Computed values

Formula	Symmetry	System	Method	Remark	Result	experiment
BiSbSeTe2	P2/m	sheet, 2 layers	optB88-vdW	-	electron affinity 4.69 eV	-
BaSrTiMnO6	Pmmm	-	GGA-PBE	doubtful: it includes the strain energy of another functional's geometry	energy of mixing from Sr2TiMnO6 and Ba2TiMnO6 in the P4/mmm structure 5.685 meV/atom	-
Cd$_{3}$InGaGeO$_{8}$	Cm	-	HSE06@PBE	-	computed band gap 1.94 eV	-
YCu$_{2}$	Imma	(100) surface, film thickness 8.5 Å	LDA	-	work function 4.00 eV	-
CoNiAsSb	P3m1	(11$\bar{2}$0) surface, film thickness 5.6 Å	GGA-PBE	-	work function 4.63 eV	-
bcc Cr	-	(110) surface, film thickness 16.1 Å	RPBE	doubtful	surface energy 3.18 J/m²	Cr (Im-3m): mean surface energy 2.3 J/m² (solid-vapor, at the melting point)
ordered Hf$_{0.5}$Zr$_{0.5}$O$_{2}$	P2$_{1}$	(100) surface, film thickness 10.2 Å	GGA-PBE	-	surface energy 1.51 J/m²	-
ZrSSe	C2/m	-	r2SCAN+D3(BJ)	-	lattice constant a 13.60 Å; lattice constant b 3.730 Å; lattice constant c 6.449 Å	-
ordered InSe$_{0.5}$S$_{0.5}$	R3m	2D sheet, layer count 3	HSE06@PBE	-	computed band gap 1.54 eV	-
ordered W$_{0.5}$Mo$_{0.5}$Te$_{2}$	-	As substituting for Te (site 4 of 4) in a sheet, 12.5% As-doped	GGA-PBE	-	work function 4.31 eV	-
TiCd	P4/nmm	(100) surface, film thickness 10.0 Å	r²SCAN	-	work function 3.62 eV	-
V$_{2}$H	I4$_{1}$/amd	-	GGA-PBEsol	-	density of states within about 0.4 eV of the Fermi level 0.680 states/eV per atom	-
rock-salt PbSe	Fm$\bar{3}$m	(110) surface, film thickness 4.4 Å	HSE06@PBE	-	electron affinity 3.04 eV	PbSe (Fm-3m): electron affinity 4.2 eV
costibite (CoSbS)	-	-	GGA-PBEsol	-	density of states within about 0.2 eV of the Fermi level 0.190 states/eV per atom	-
CoNiAl$_{2}$	P2$_{1}$	-	r²SCAN	-	density of states within about 0.4 eV of the Fermi level 0.651 states/eV per atom	-
HfTi$_{2}$	P$\bar{6}$m2	-	PW91	-	computed band gap 0.00 eV	-
K4ZnAs2	R-3m	(11-20) surface, 5.7 Å film	r²SCAN	-	electron affinity 1.30 eV	-
Mg₄AsBr₃Cl₂	P-62m	-	r²SCAN	-	formation energy -1.54 eV per atom	-
InGa$_{2}$Se$_{2}$S	Cm	-	PBE+D3(BJ)	-	mean spacing of the layers 8.016 Å	-
AuIn	P4/mmm	(110) surface, 10.4 Å film	PET-OMAD-S (machine-learned potential)	-	surface energy 0.46 J/m²	-
AuCu3Sn4	P2/m	Bi substituting for Sn (next to 2 Au and 4 Cu), 1 in 16	vdW-DF	doubtful: it includes the strain energy of another functional's geometry	substitution energy 0.21 eV	-
bcc Fe	-	substitutional Co impurity, sublattice concentration 1/32	GGA-PBE	-	density of states within about 0.4 eV of the Fermi level 0.899 states/eV per atom; spin polarisation near the Fermi level 29.54 %; net spin moment of the cell 70.15 μB; largest spin moment on one atom 2.317 μB	-
MgCdTe2	P3m1	neutral Mg vacancy, 36-atom cell, from the pure elements	r²SCAN	-	formation energy 4.23 eV	-
GeSi$_{2}$	Imma	-	GGA-PBEsol	-	volume 20.8 Å³ per atom	-
GaAl3O6	R3	Sn substituting for Al (site 2 of 3), 16.7% Sn	HSE	doubtful	net spin moment of the cell 0.992 μB	-
cubic KBH$_{4}$	F$\bar{4}$3m	(110) surface, film thickness 4.7 Å	HSE06+D3(BJ)	-	computed smallest direct gap 6.586 eV	-
ordered Hg$_{0.5}$Cd$_{0.5}$Se	-	(11$\bar{2}$0) thin film, thickness of about 9 Å, with substitution of the outermost Se by S	HSE03	-	computed smallest direct gap 1.737 eV	-
Sb$_{2}$Te$_{2}$Se	-	2D sheet	PBE+D3	doubtful: the cell and its end members may not have kept one structure	energy of mixing from Sb2Se3 and Sb2Te3 as such sheets -14.18 meV/atom	-
Fe$_{2}$CoNi	Cmcm	(001) surface, film thickness 4.0 Å	GGA-PBEsol	-	surface energy 2.32 J/m²	-
ordered In$_{0.25}$Ga$_{0.75}$Se	-	Zn substituting for In in a sheet, sublattice concentration 1/4	GGA-PBE	doubtful: the moment doesn't fit the electron count, so bands are partly filled on this k-mesh	computed widest gap near the Fermi level 1.182 eV; computed gap between filled and empty levels 0.000 eV	-
MnFeGaAs	P2$_{1}$	-	LDA	-	computed band gap 0.00 eV	-
CoPdAs	Pnma	(001) surface, film thickness 10.4 Å	GGA-PBE	-	mean distance to the nearest neighbour 2.394 Å; distance between the film's outermost nuclei 8.850 Å; shortest distance between two atoms 2.279 Å	-